First-principles data

| formula | case | method | remark | activation barrier from the adsorbed reactant [eV] |
|---|---|---|---|---|
| reaction Al(N(CH3)2)(hfac)* → Al(N(CH3)2)* + hfac* on Al-terminated θ-CuAl2(001) | hfac: hexafluoroacetylacetonate | optB88-vdW//rev-vdW-DF2 | the same calculation in rev-vdW-DF2 missed its lab check; the barrier may be too low, as DFT didn't follow the whole path; the barrier may be far too high, as the path may not begin at the reactant's lowest pose | 0.97 |